Calculated properties

trigonal Zr5Te6(10-10)/α-GaGeTe(0001) stack | r²SCAN+rVV10 | minimum atom–atom distance between film and substrate: 3.93 Å | interface dipole: -0.0120 eV
L10 NbIr(100)/monoclinic Cu2GeSe3(010) stack | r²SCAN+rVV10 | minimum atom–atom distance between film and substrate: 2.56 Å | interface dipole: -1.09 eV
tetragonal ThOS(001)/orthorhombic Au2O3(110) stack | r²SCAN+rVV10 | minimum atom–atom distance between film and substrate: 1.62 Å | interface dipole: -0.668 eV
I4/mcm AgAuF4(100) on Cmc21 SrBi2Ta2O9(100) | r²SCAN+rVV10 | minimum atom–atom distance between film and substrate: 2.37 Å | interface dipole: -0.0714 eV